Fr₂PdPtH₄ (Amm2) by SCAN (remark: doubtful: it includes the strain energy of another functional's geometry) => FrPdH₂–FrPtH₂ mixing energy (Cmcm endmembers as reference) -34.62 meV/atom